Simulation summary

According to PBEsol, Bi-site Te (site 1 of 2) in Bi2ScNaO6 [R3] (dopant: Te, 25%) (remark: doubtful) has a cell spin magnetic moment of 0.996 Bohr magnetons and a largest local spin magnetic moment μ_spin of 0.144 Bohr magnetons. At the r²SCAN+SOC level, Au2Ba [I4_1/amd] shows a density of electronic states g(E) within roughly 0.2 eV on either side of the Fermi level of 0.398 states/eV per atom. At the HISS level, a (11-20)-oriented surface of Al2In2BAs5 [R3m] (slab thickness = 6.0 Å) (remark: doubtful: it includes the strain energy of another functional's geometry) shows a surface energy per unit area of 0.52 J/m². At the HSE06 level, a (001)-oriented surface of SnNbZr [I4/mmm] (slab thickness = 15.4 Å) shows a density of electronic states g(E) within roughly 0.2 eV on either side of the Fermi level of 0.402 states/eV per atom. At the HSE06 level, NiAgF2 [R-3m] shows a largest local spin magnetic moment μ_spin of 1.779 Bohr magnetons. At the SevenNet-0 (machine-learned potential) level, Hg3CdBeS5 [P1] shows a transverse acoustic velocity vT in polycrystalline form of 1.716 km/s and an elastic Debye temperature θD of 199.9 K. At the PET-MAD-S 1.6 (machine-learned potential) level, NbTa3Hf3C7 [I4mm] shows a formation energy per atom of -0.90 eV per atom. According to TASK, SnInAu2Ba [P4/nmm] has a density of electronic states g(E) within roughly 0.2 eV on either side of the Fermi level of 0.420 states/eV per atom. At the r²SCAN level, ordered TiTa0.5Nb0.5O4 [Cm] shows a lattice constant a of 12.24 Å, a unit cell dimension b of 3.939 Å and a cell length c of 6.633 Å. According to r²SCAN, the neutral Ge vacancy in CoWGe2Si2 [P4/mmm] (pure-element reservoirs, 24-atom supercell) has a formation energy E_f of -1.01 eV. According to rev-vdW-DF2, the (100) surface of CaMgIn [P4/nmm] (4.4 Å film) has a density of electronic states g(E) within roughly 0.2 eV on either side of the Fermi level of 0.758 states/eV per atom. At the r²SCAN level, the (001) surface of Sc4BBi2 [I4/mmm] (15.0 Å film) shows a density of electronic states g(E) within roughly 0.2 eV on either side of the Fermi level of 0.721 states/eV per atom.